hexaindium heptasulfide (In<sub>6</sub>S<sub>7</sub>) [P2<sub>1</sub>/m] was studied in Boltzmann equation in r2SCAN+rVV10, where its fractional contribution of intermode tunnelling to κ<sub>ph</sub> at T = 300 K from the phonon Boltzmann equation in r2SCAN equals 32.19 %, its lattice thermal conductivity anisotropy κ<sub>max</sub>/κ<sub>min</sub> at 300 K (dispersion-corrected r2SCAN) equals 2.33, its κ<sub>lat</sub> along the lowest-conductivity axis (T = 300 K, r2SCAN+rVV10) equals 0.55 W/m·K, its mean phonon Γ/ω (r2SCAN+vdW, 300 K) equals 4.6 % and its average lattice thermal conductivity at 300 K from the Boltzmann transport equation with r2SCAN equals 0.85 W/m·K.
NaSmS2 [R-3m] was studied in Boltzmann equation in r2SCAN, where its fractional contribution of intermode tunnelling to κ<sub>ph</sub> at T = 300 K from the phonon Boltzmann equation in r2SCAN equals 2.00 %, its ratio of maximum to minimum directional lattice thermal conductivity at 300 K from the Boltzmann transport equation with the r2SCAN functional equals 2.39, its lowest principal lattice thermal conductivity at 300 K from the phonon Boltzmann equation with r2SCAN force constants equals 1.88 W/m·K, its mean fractional phonon linewidth at T = 300 K from r²SCAN Boltzmann transport calculations equals 2.40 % and its average lattice thermal conductivity at 300 K (r2SCAN) equals 3.62 W/m·K.